First-principles data

w-aluminum nitride, Al-site vanadium, charge +1, spin 1/2, about Cs symmetry, nucleus: Al with 4 N at 1.87 to 1.92 Å, 3.15 Å from the atom with the most spin, mean of 2 alike; PBEsol on HSE06 geometries (remark: not a gapped ground state in this method; sensitive to the k-mesh); quadrupole coupling constant CQ(²⁷Al) 3.71 MHz; local spin population from Voronoi analysis 0.005 electrons